crystal  symmetry  method  calculated smallest direct gap [eV]
ordered Ge0.5Si0.5S2  I-4  DSH  4.542